Sc6Hf3TiN8 in Cm; GAM (remark: doubtful: it includes the strain energy of another functional's geometry); mixing energy relative to Sc3Hf2N4 and Sc3Ti2N4 in the R-3m structure: 2.238 meV/atom